Within DFT (r2SCAN), the (010) surface of Nb7B6C3 (Cmmm) (ending in NbC over Nb and, on the other side, ending in NbC over NbC and Nb) is found to have a surface energy averaged over both terminations of 1.93 J/m2 and an isotropic part of the mean tensile surface stress of 3.4 N/m. Within r²SCAN with HSE06 band edges, interstitial bismuth in Bi2O2(SeO4) (Ccce) (reservoirs: phases into which the host would decompose) is found to have an E_form at the VBM (q = +3) of -0.96 eV, an E_form at the VBM (q = +2) of 1.68 eV and an E_form at the VBM (q = +1) of 4.07 eV. Within r²SCAN+rVV10, V2Te (P4/nmm) is found to have a layer height h from lowest to highest nucleus of 7.12 Å, a layer strain upon isolation from the bulk of 0.0 %, a d_interlayer (bulk) of 10.50 Å and a d_min (interlayer, atom to atom) of 4.09 Å. Within DFT (r2SCAN), a (001)-oriented Ni7Si8 surface (P2/m) (terminated by Si over 2 Ni) is found to have an electron work function of 4.77 eV. Within r²SCAN with HSE06 band edges, an indium-on-zinc antisite defect in Cu2ZnIn2S5 (Cm) is found to have an E(1+/0) - E_VBM of 1.14 eV and an E_CBM - E(1+/0) of 0.02 eV. a (001)-oriented HgC4N3H5Cl2 surface (P21/m) (terminated by H over C and 2 H, from the bulk band edges) was studied in hybrid DFT (HSE06), where its E_vac − E_VBM equals 6.37 eV. F on S's site in Cu2CdSiSeS3 (Cm) (site 4b at 0.36 0.28 0.23, in the growth that favours it most) was studied in r²SCAN with HSE06 band edges (remark: further charges may be stable), where its E_form at the VBM (q = +1) equals 0.38 eV, its E_form at the VBM (q = 0) equals 2.22 eV, its E_form at the VBM (q = -1) equals 4.05 eV, its E_form at the VBM (q = -2) equals 6.41 eV and its E_form at the VBM (q = -3) equals 9.19 eV. Nitrogen vacancy migration in beta-gallium(III) nitride (ion charge: -3, path: the easiest) was studied in HSE06 on a learned potential's paths, where its diffusion energy barrier equals 2.89 eV.